Compound	Symmetry	Method	Mean frequency of the polar vibrations [cm⁻¹]
monoclinic Bi₂FeGaO₆	Pc	derived from displacements and Berry phases for the dielectric response (r²SCAN+U)	136
orthorhombic Ti₂V₃O₁₀	Pmn2₁	derived from displacements and Berry phases for the dielectric response (r²SCAN+U)	162
BiNiO3	P-1	derived from displacements and Berry phases for the dielectric response (r²SCAN+U)	149
TiTaVO6	P-421m	derived from displacements and Berry phases for the dielectric response (r²SCAN)	39